Within DFT (LDA), a slab cut parallel to the (100) plane of intermetallic CaPd4In2 (about 8 Å thick (on the ordered crystal's own axes), with Ga for the outermost In) is found to have a work function φ of 4.47 eV. Within DFT (r2SCAN), a neutral vacant nickel site (Va_Ni) in tetragonal BaIrNiAs2 (barium iridium nickel arsenide) (No. 119) (25-atom cell) is found to have a DOS near E_F (about ±0.4 eV) of 0.757 states/eV per atom. Within SCAN0, a neutral F interstitial in KCrC4H4O10 (C2/m) (40-atom cell) is found to have a calculated widest DOS gap near the Fermi level E_F of 2.950 eV, a calculated ε(lowest unoccupied) − ε(highest occupied) of 2.950 eV, a net spin magnetic moment per cell of 5 μB and a highest spin moment of any atom of 2.892 μB. monoclinic intermetallic MoRuNi(010) (No. 11) (8.4 Å film) was studied in DFT (r2SCAN), where its calculated band gap equals 0.00 eV.